First-principles data

When Sr2Pd2Al (Fdd2) (DFT-r2SCAN optimised structure, c0 < a0 < b0) is calculated with LAK, the ballistic conductance per area (across the (111) plane) is 0.217 ×10¹⁵ S/m².
When an isolated system of one neutral potassium atom and one neutral thallium atom (collision treated classically, repulsive wall only, lowest state found, as a function of relative translational energy) is calculated with scalar-relativistic r2SCAN (remark: not checked against measurements), the momentum-transfer cross section (at 100 eV) is 4.84 Å², the momentum-transfer cross section (at 300 eV) is 2.92 Å², the momentum-transfer cross section (at 1000 eV) is 1.57 Å² and the momentum-transfer cross section (at 3000 eV) is 0.814 Å².
We ran HSE06 on r2SCAN geometries on substitutional Ge_(1−x)As_x (Fd-3m, x = 3.12%, [As] = 1.4×10²¹ cm⁻³) (neutral dopants in a periodic supercell, undoped r2SCAN lattice parameters, without SOC, CBM taken at L) (remark: this method missed its lab check) and found that its rise of the absorption edge (undoped host with as many electrons in rigid bands) is 0.596 eV, its optical effective mass (undoped host with as many electrons in rigid bands) is 0.203 m_e and its unscreened plasma energy (undoped host with as many electrons in rigid bands) is 3.05 eV.
We ran PBEsol + Boltzmann transport with electron-phonon scattering on AgO (P42/mmc) (remark: the same calculation in r2SCAN missed its lab check) and found that its phonon-limited resistivity at 295 K (along a) is 95.6 μΩ cm, its phonon-limited resistivity at 295 K (along c) is 56.5 μΩ cm, its phonon-limited resistivity at 295 K (from the conductivity's mean over directions) is 77.7 μΩ cm and its electron mean free path at 295 K, as ρλ over the phonon-limited resistivity is 2.19 nm.
When gaseous Cr(CO)4 (name: tetracarbonylchromium) is calculated with ωB97M-V//ωB97X-D3(BJ), the C 2p share of the extra electron's orbital in the relaxed anion is 36 %, the Cr 3d share of the extra electron's orbital in the relaxed anion is 28 %, the O 2p share of the extra electron's orbital in the relaxed anion is 14 %, the Cr 4s share of the extra electron's orbital in the relaxed anion is 13 %, the share of the extra electron's orbital in the relaxed anion that lies outside the free atoms' occupied shells is 6 % and the root-mean-square radius of the extra electron's orbital in the relaxed anion is 2.0 Å.
We ran CCSD(T)//PBE0-D3(BJ) on the gas-phase reaction SiH3N(C(CH3)(NCH3))(CH3) → HMe-amd + SiH2 (HMe-amd: N,N'-dimethylacetamidine) (remark: not checked against measurements) and found that its reaction enthalpy at 298 K is 273.2 kJ/mol.
When (O2)_i in amorphous In–Ga–Zn–O (In:Ga:Zn = 4:1:1) is calculated with HSE06 (relaxed in HSE06) (remark: a learned potential made the glass; not checked against measurements, and a related check on crystals missed), the standard deviation over sites beside voids of the effective correlation energy U is 0.38 eV.
We ran DFT-r2SCAN on the Mo/TaN/Mo trilayer of bcc Mo(110) and Ta-terminated rock-salt TaN(111), 7 atomic planes thick (bottom/middle/top, surface cell ratio 6:5:6, ε_max = 0.9%, in-plane rotation of close-packed rows between adjacent crystals 19° (lower interface), 19° (upper interface)) (remark: an idealized interface) and found that its interlayer spacing (between the lower Mo and the TaN) is 2.39 Å, its shortest Mo-N distance (between the lower Mo and the TaN) is 3.76 Å and its shortest Mo-Ta distance (between the lower Mo and the TaN) is 2.63 Å.
We ran harmonic transition-state theory on RPBE//rev-vdW-DF2 on SiH3SiH2* → SiH3* + SiH2* on Mo(321) (remark: the barrier may be far too high, as the path may not begin at the reactant's lowest pose) and found that its log10 of the backward rate constant in s⁻¹ (300 °C, per site at unit coverages) is -3.4.
When gaseous SbI2 is calculated with ωB97M-V//PBE0-D3(BJ), the ground-state spin multiplicity is 2.
We ran rev-vdW-DF2//r2SCAN+rVV10 on the reaction Ru(chd)(CO)2* + H2 → Ru(chd)(CO)(H2)* + CO (with the co-reactant's H-H bond parted) on amorphous SiO2 with 4.1 OH per nm², carrying the product of Ru(chd)(CO)3 → Ru(chd)(CO)2* + CO (1.45 nm² of surface per supercell) (remark: not checked against measurements; one patch of a glass that a learned potential made; the precursor's own reaction is doubtful; the slab has a lower form) and found that its reaction energy (from the separated reactants to the adsorbed products) is 1.22 eV, its reaction energy (from the separated reactants to the separated products) is 1.32 eV and its desorption energy of the gaseous product is 0.10 eV.
We ran r2SCAN on rescaled PBEsol geometries on a freestanding 0.2-nm-thick (0001)-oriented thin film of Co (cobalt) (P6_3/mmc) (1 ML thick) and found that its largest atomic magnetic moment is 2.03 μB and its net sum of the atomic magnetic moments (per 1-atom cell) is 2.03 μB.
When gaseous Al(NHMe)3 is calculated with PBE0-D3(BJ), the dipole moment is 0.16 D, the HOMO energy is -6.18 eV, the calculated HOMO-LUMO gap is 5.83 eV, the zero-point energy is 427.6 kJ/mol, the standard entropy at 298 K is 433 J/(mol K) and the harmonic wavenumber of the strongest infrared band is 1160 cm-1.
We ran rev-vdW-DF2//r2SCAN+rVV10 on the reaction O-H* + HfCp(NMe2)3 → O-Hf(C5H5)(NMe2)2* + HNMe2 (HfCp(NMe2)3 = (cyclopentadienyl)tris(dimethylamido)hafnium) on a-Si2N2O with NH2, OH and NH surface densities of 1.7, 3.4 and 3.4 nm⁻² (1.18 nm² of surface per supercell) (remark: not checked against measurements; its edge-sharing tetrahedra may be unusually reactive; one patch of a glass that a learned potential made; the slab has a lower form) and found that its reaction energy (from the separated reactants to the adsorbed products) is -1.66 eV, its reaction energy (from the separated reactants to the separated products) is -1.39 eV and its desorption energy of the gaseous product is 0.27 eV.
We ran optB88-vdW//rev-vdW-DF2 on Al(C2H5)3(ads) on NiAl(110) (Al/Ni-terminated, precovered with Cp at 3.0 × 10¹⁴ cm⁻²) (slab area 1.64 × 10⁻¹⁴ cm² per cell) (remark: the same calculation in rev-vdW-DF2 missed its lab check on clean surfaces) and found that its adsorption energy (negative if bound) is -1.12 eV.
When a single Mo adatom on Ru(0001) with 0.25 ML Ge substituted into the top layer is calculated with transition-state theory on PBEsol (remark: not checked against measurements; the added element's arrangement is assumed; the prefactor is assumed, and may be tenfold off), the rate per path of exchange with a surface atom (25 °C) is 6.1e-06 s⁻¹, the rate per path of exchange with a surface atom (100 °C) is 0.022 s⁻¹, the rate per path of exchange with a surface atom (250 °C) is 250 s⁻¹ and the rate per path of exchange with a surface atom (400 °C) is 43000 s⁻¹.
We ran transition-state theory on rev-vdW-DF2//r2SCAN+rVV10 on the reaction [C2H5O]* + HfI4 → I* + [C2H5O]HfI3 at a full inhibitor layer of ethanol (bound by EtOH → C2H5O* + ½ H2; 6.7 per nm²) on bare W(110) (1.48 nm² cell, gas at 10 Pa) (remark: not checked against measurements; a lower path may exist; from a constrained structure, not a true saddle; the separated products may be too high; with estimated vibrations) and found that its log10 of the net rate per site in s⁻¹, ignoring competing reactions (150 °C) is -6.4, its log10 of the net rate per site in s⁻¹, ignoring competing reactions (250 °C) is -5.6 and its log10 of the net rate per site in s⁻¹, ignoring competing reactions (350 °C) is -5.0.
We ran PBEsol on HSE06 geometries on the Ga_As defect in zinc-blende gallium arsenide (charge +1, spin 3/2, about Td symmetry, nucleus: As with 4 Ga at 2.45 Å, 8.03 Å from the atom with the most spin, mean of 12 alike) (remark: the ground state is unsure) and found that its quadrupole coupling eQVzz/h of ⁷⁵As is 4.00 MHz and its net spin on the atom (in its Voronoi cell) is 0.019 electrons.
When interstitial hydrogen close to the interface of nitridated SiO2 on the polar faces of 4H-SiC (interface 1: nitrided SiO2/4H-SiC(0001), Si face, depth into amorphous SiO2: 3.5 Å, bonded neighbors: 1 C (charge +1), 1 Si (charge -1)) is calculated with DFT-r2SCAN (remark: one site in one model; its depth differs with its charge; the same calculation in HSE06 missed its lab check), the transition level above valence band of 4H-SiC (+1/-1) is 2.43 eV.
We ran HSE06 on r2SCAN+rVV10 geometries on zinc blende AlN with Ca on 12.5% of the cation sites and Si on 12.5% of the cation sites (stress-free, one quasi-random Al36Ca6Si6N48 cell) (remark: this method missed its lab check) and found that its calculated band gap (counting any defect levels) is 3.41 eV.
When gaseous Rh(thd)⁻ (doublet, anion of: (2,2,6,6-tetramethyl-3,5-heptanedionato)rhodium) is calculated with r2SCAN-D4//ωB97X-D3(BJ) (remark: a ground state's spin is unsure), the electronic energy of the quartet relative to the doublet is 0.09 eV.
We ran rev-vdW-DF2 on the elementary step Al(CH3)2Cl2* + * → Al(CH3)2Cl* + Cl* on RuAl(100) with Al termination (remark: this method puts whole depositions too far uphill) and found that its reaction energy (each species adsorbed separately) is -0.12 eV.
When vapor-phase NH3 addition to MoO2Cl2 producing Mo(NH2O)(OH)Cl2 is calculated with PW6B95-D3(BJ)//ωB97X-D3(BJ) (remark: not checked against measurements; spin-contaminated; part of the path wasn't followed, so the barrier may be higher), the transition-state enthalpy at 298 K (relative to the separated reactants, singlet path, step 2 of 2) is 309.1 kJ/mol.
We ran LAK on r2SCAN geometries on an In atom (bonded to 5 O; to 4 O without the defect; 3.89 Å from the defect) at interstitial H (charge -1; as H on metal; nearest metals Ga at 1.5 Å, Ga at 2.5 Å, In at 2.6 Å, In at 3.0 Å and In at 3.1 Å) in a-InGaZnO (In:Ga:Zn = 2:2:1) (remark: such values missed their lab check, which had only other elements; a learned potential made the glass; usually not the lowest form at this charge; includes a lasting rearrangement of the glass) and found that its quadrupole coupling C_Q of ¹¹⁵In is -224 MHz.